Calculated properties

When the gas-phase dissociation RuF(CO)4 → Ru(CO)4 + F is calculated with B2GP-PLYP-D3(BJ)//ωB97X-D3(BJ) (remark: not checked against measurements), the 0 K bond dissociation energy is 3.20 eV.
We ran B2GP-PLYP-D3(BJ)//ωB97X-D3(BJ) on the gas-phase dissociation GeCl3(NHMe) → GeCl2(NHMe) + Cl (remark: not checked against measurements) and found that its 0 K bond dissociation energy is 3.81 eV.
We ran r²SCAN-D4//ωB97X-D3(BJ) on the gas-phase dissociation ZrMeCl2 → ZrCl2 + CH3 (remark: not checked against measurements) and found that its 0 K bond dissociation energy is 2.98 eV.
We ran PBE0-D3(BJ)//ωB97X-D3(BJ) on FeF(CO)2 → FeF(CO) + CO (gas phase) (remark: not checked against measurements; a ground state's spin is unsure) and found that its 0 K bond dissociation energy is 0.87 eV.
We ran B2GP-PLYP-D3(BJ)//ωB97X-D3(BJ) on the gas-phase dissociation ZrCp(OH) → Zr(OH) + Cp (remark: not checked against measurements; spin-contaminated) and found that its 0 K bond dissociation energy is 4.75 eV.
When the gas-phase dissociation MoCpBr2 → MoBr2 + Cp is calculated with ωB97M-V//ωB97X-D3(BJ) (remark: not checked against measurements), the 0 K bond dissociation energy is 3.85 eV.
We ran PBE0-D3(BJ)//ωB97X-D3(BJ) on the gas-phase dissociation SiCpH → SiH + Cp (remark: not checked against measurements) and found that its 0 K bond dissociation energy is 3.12 eV.
When the gas-phase dissociation ZnMe2(PMe3) → ZnMe2 + PMe3 is calculated with PBE0-D3(BJ)//ωB97X-D3(BJ) (remark: not checked against measurements), the 0 K bond dissociation energy is 0.34 eV.
When the gas-phase dissociation SiH(OEt)3 → SiH(OEt)2 + OEt is calculated with ωB97M-V//ωB97X-D3(BJ) (remark: not checked against measurements; a structure keeps a stray imaginary mode), the 0 K bond dissociation energy is 5.22 eV.
When Zr(OH)4 → Zr(OH)3 + OH (gas phase) is calculated with PBE0-D3(BJ)//ωB97X-D3(BJ) (remark: not checked against measurements), the 0 K bond dissociation energy is 5.23 eV.
When the gas-phase dissociation WMe → W + CH3 is calculated with PBE0-D3(BJ)//ωB97X-D3(BJ) (remark: not checked against measurements; a ground state's spin is unsure), the 0 K bond dissociation energy is 2.65 eV.
When the gas-phase dissociation InMe2(iPr) → InMe2 + iPr is calculated with PBE0-D3(BJ)//ωB97X-D3(BJ) (remark: not checked against measurements), the 0 K bond dissociation energy is 2.13 eV.
We ran CCSD(T)//ωB97X-D3(BJ) on the gas-phase dissociation Bi(OMe)3 → Bi(OMe)2 + OCH3 (remark: not checked against measurements) and found that its 0 K bond dissociation energy is 2.86 eV.
We ran ωB97M-V//ωB97X-D3(BJ) on the gas-phase dissociation W(SiMe3)F5 → W(SiMe3)F4 + F (remark: not checked against measurements) and found that its 0 K bond dissociation energy is 4.23 eV.
When the gas-phase dissociation InMe(OMe)2 → In(OMe)2 + CH3 is calculated with CCSD(T)//ωB97X-D3(BJ) (remark: not checked against measurements), the 0 K bond dissociation energy is 2.66 eV.
When the gas-phase dissociation Ru(C4H6)(CO) → Ru(CO) + 1,3-C4H6 (ligand: butadiene) is calculated with ωB97M-V//ωB97X-D3(BJ) (remark: not checked against measurements), the 0 K bond dissociation energy is 2.47 eV.